Task: estimate the DFT-r2SCAN result for GdVWO₆ (P312, trigonal) (element: Li).
Answer: largest strain on filling it with Li 9.9 %, mean voltage of filling it with Li 1.25 V and capacity on filling it with Li 54 mAh/g

Task: estimate the r2SCAN+U result for Li2MgTi3O8 (R-3m) (element: Li).
Answer: largest strain on filling it with Li 0.7 %, mean voltage of filling it with Li 1.48 V and capacity on filling it with Li 166 mAh/g